rev-vdW-DF2 predicts that an ordered monolayer of the phosphonic acid C6H2F5O3P (R-PO(OH)2 → RPO3H* + ½ H2, R = pentafluorophenyl) on unmodified NiAl (110) surface (grafting density 4.33 molecules/nm², 2 per simulation cell) (remark: this kind of calculation missed its lab check) has a ML thickness (top atom of uncoated substrate to top atom of film, leaving out H) of 8.3 angstrom. rev-vdW-DF2 gives subsurface S interstitial in Ti(0001) (S coverage of 1.9 atoms/nm², most favorable site at most 2.15 Å beneath the surface) (remark: magnetic, but relaxed without spin) a Δr_max (host atoms) of 1.19 angstrom and an energy penalty for host lattice deformation of 1.83 eV. finite-field PBEsol gives those unreacted N-H bonds that were held in place (6 per cell) around the step O-H* + SiMe3(NMe2) → O-SiMe3* + HNMe2 on AlN(10-10), with one OH on each top Al and one H on each top N (0.9 nm² cell) (remark: not checked against measurements; the product may have lower forms; each bond is taken as a local mode) a total IR intensity of their stretching modes after the reaction step (electric field normal to the surface) of 117 km/mol. transition-state theory on PBEsol with r2SCAN+rVV10's prefactor gives a single Ag adatom on W(100) (remark: the same calculation in r2SCAN+rVV10 missed its lab check on barriers) a jump rate per path in the next-easiest direction after the easiest at 25 °C of 3100 s⁻¹, a jump rate per path in the next-easiest direction after the easiest at 100 °C of 170000 s⁻¹, a jump rate per path in the next-easiest direction after the easiest at 250 °C of 1.7e+07 s⁻¹ and a jump rate per path in the next-easiest direction after the easiest at 400 °C of 2.2e+08 s⁻¹. r2SCAN on HSE06 geometries predicts that an Au substitutional in α-Ge (at the measured lattice, charge -2, spin 1/2, about Cs symmetry, nucleus: Ge with 3 Ge at 2.43 to 2.46 Å and 1 Au at 2.45 Å, with the most spin) (remark: sensitive to the k-mesh) has a net spin within the atom's Voronoi cell of 0.184 electrons. DD-r2SCAN gives the C–vacancy complex (C_Si–Vac_O) in quartz (SiO2) (P3_221) (net spin moment: 1 μB for charge -1, 0 μB for charge -2) (remark: it has rearranged away from the named sites; such values missed their lab check) an emission linewidth at 0 K for hole capture by the -2 charge state of 0.63 eV. LAK on r2SCAN geometries gives an O atom (bonded to 2 In, 1 Ga and 1 Zn; 3.01 Å from the defect) at an O vacancy holding one H (charge +1; as H on metal; the missing O was bonded to 2 In and 1 Ga; nearest metals Ga at 2.0 Å, In at 2.3 Å, In at 2.7 Å, Zn at 3.7 Å and Ga at 3.8 Å) in non-crystalline In–Ga–Zn oxide with [In]:[Ga]:[Zn] = 10:1:1 (remark: such values missed their lab check; a learned potential made the glass) an electric quadrupole coupling constant C_Q of the O-17 nucleus of -2.58 MHz. PBEsol on HSE06 geometries gives the Sc–Ta complex (Sc_Zr–Ta_Zr) in baddeleyite (ZrO2) (charge +1, spin 1/2, about C1 symmetry, nucleus: Ta with 7 O at 1.94 to 2.22 Å, part of the defect, 4.83 Å from the atom with the most spin) a net spin within the atom's Voronoi cell of -0.001 electrons. r2SCAN meta-GGA predicts that Co diffusing interstitially in hexagonal HfB2 (hafnium boride) (P6/mmm) has a Q_B(Co, TS) from Bader charge analysis of -0.48 e, a magnetic moment of Co at the transition state of 0 μ_B, a relaxation volume at the saddle point of 17.2 Å3, a closest Co-B contact in the saddle-point configuration of 1.94 angstrom and a closest Co-Hf contact in the saddle-point configuration of 2.01 angstrom. RPBE//rev-vdW-DF2 gives the elementary step CH3OH(ad) → CH2OH(ad) + H(ad) on acac-modified Ir(211) (ligand density 1.6 nm⁻²) (1.82 nm² cell, acac: acetylacetonate) (remark: the layer has a lower arrangement that the search missed; the layer rearranges into a higher form than its reference, and a lower one may exist; the search may have missed a lower arrangement of the layer; the clean surface's cell may differ in width) a change in transition-state energy from the clean surface, with both energies relative to the gas of -0.15 eV. PBE0-D3(BJ)/SMD//B3LYP-D4 with no outer waters predicts that the aqueous conversion of [Pb(C2O4)(OH)(H2O)]⁻ (distorted seesaw, singlet, ligand bound by 2 carboxyl O) to [Pb(C2O4)(OH)]⁻ (trigonal pyramidal, singlet, ligand bound by 2 carboxyl O) (balanced by liquid water; ligand, in any protonation state: oxalate) (remark: not checked against measurements) has a ΔG°(25 °C) of -9.6 kJ/mol. HSE06 hybrid DFT predicts that a Si dangling bond (backed by two O and one Si) near the interface of SiO2 on Si0.75Ge0.25(110) strained to Si (1.4 Å into the amorphous SiO2 from interface 1, total charge 0, reaction: Si• + H2 → Si-H + H) (remark: one path at one site in one model; this method missed its lab check) has a ΔE_rxn (separated reactants → separated products) of 0.73 eV. HISS predicts that a Mg substitutional on B in h-BN (net spin moment: 2 μB for charge +1, 1 μB for charge 0) (remark: it has rearranged away from the named sites; such values missed their lab check) has a vertical PL energy, conduction band electron captured by the defect at q = +1 of 4.27 eV, a vertical optical transition energy for electron ionization at q = 0 of 5.63 eV, a vertical transition energy for radiative hole capture, initial charge state 0 of 0.63 eV and a vertical excitation energy from the VBM to the defect level, initial charge state +1 of 1.99 eV. r2SCAN+rVV10 gives zinc blende AlN with Mg on 25% of the cation sites and Ge on 25% of the cation sites (stress-free, one quasi-random Al24Mg12Ge12N48 cell) a mean Bader charge on Al atoms of 2.49 e, a mean Bader charge on Ge atoms of 2.03 e, a mean Bader charge on Mg atoms of 1.69 e and a mean Bader charge on N atoms of -2.17 e. r2SCAN meta-GGA predicts that an O atom (bonded to 3 Ga and 1 Zn at 1.86 to 2.43 Å) in amorphous oxide of Ga and Zn in the atomic ratio 5:1 (non-defective cell, melt-quench realization 5) (remark: such values missed their lab check; a learned potential made the glass) has an electric quadrupole coupling constant C_Q of the O-17 nucleus of 2.11 MHz and an asymmetry parameter η of the electric field gradient tensor of 0.86. RPBE predicts that Mn at the coincidence boundary between Cu (111) and Mo (110) (1.11 nm² of interface per solute atom, supercell with 10:8 surface cells, rotation angle 5.3°, in-plane strains in Mo of 0.3% and -1.7%) (remark: the same calculation in r2SCAN missed its lab check; an idealized interface, with no sites tried inside the Mo; the conductor would break within itself first) has a free-surface minus interface segregation energy per solute atom (Rice-Wang, negative = embrittling), with the solute on the Mo fracture surface of 0.42 eV.